With WC, we obtain for Pb on the Na site (Pb(Na)) (site 1 of 2) in weberite-type GaNiNa₂F₇ (1 in 8) (remark: not the ground state; doubtful: it includes the strain energy of another functional's geometry) a ΔE_sub of 2.95 eV.